DFT results

[PBEsol on HSE06 geometries] Al2O3 film on the In-terminated InAs(001) substrate, model's 32 In atoms bonded to four As in the InAs in a stack (remark: atoms' shifts narrowly missed their lab check; one small model of the interface): mean initial-state In 3d binding energy shift relative to the average in the InAs interior = 0.00 eV, minimum initial-state In 3d core-level shift relative to the mean line inside the InAs = -0.10 eV, highest initial-state In 3d binding-energy shift ΔEB, measured from the mean peak position inside the InAs = 0.14 eV
[PBEsol on HSE06 geometries] HfO2 film on the In-terminated InP(001) substrate, model's 2 In atoms bonded to four O and one P in the InP in a stack (remark: atoms' shifts narrowly missed their lab check; one small model of the interface): mean initial-state In 3d binding energy shift relative to the average in the InP interior = -0.50 eV, minimum initial-state In 3d core-level shift relative to the mean line inside the InP = -0.63 eV, highest initial-state In 3d binding-energy shift ΔEB, measured from the mean peak position inside the InP = -0.37 eV
[PBEsol on HSE06 geometries] In0.5Al0.5As coherently grown on (001)-oriented In0.5Ga0.5As, model's 24 In atoms bonded to four As in the In0.5Al0.5As in a stack (remark: atoms' shifts narrowly missed their lab check; one small model of the interface; the alloy is an ordered stand-in; includes this model's interface dipole): mean initial-state In 3d binding energy shift relative to the average in the In0.5Ga0.5As interior = 0.04 eV, minimum initial-state In 3d core-level shift relative to the mean line inside the In0.5Ga0.5As = 0.02 eV, highest initial-state In 3d binding-energy shift ΔEB, measured from the mean peak position inside the In0.5Ga0.5As = 0.04 eV